amorphous InGaZnO4, O atom (bonded to 3 In and 1 Ga; 3.99 Å from the defect) at an O vacancy holding one H (charge +1; as H on metal; the missing O was bonded to 1 In and 2 Ga; nearest metals Ga at 1.9 Å, Ga at 2.1 Å, In at 2.3 Å, Zn at 2.8 Å and Zn at 3.1 Å) / r2SCAN (remark: not checked against measurements; a learned potential made the glass; includes a lasting rearrangement of the glass; without the cell's charged background, about 0.2 eV higher per unit of positive charge; with the core hole its sign may differ) / O 1s binding energy shift in the initial-state approximation, relative to the O mean in the pristine film -0.27 eV / O 1s binding energy shift in the initial-state approximation, relative to the same atom without the defect 0.10 eV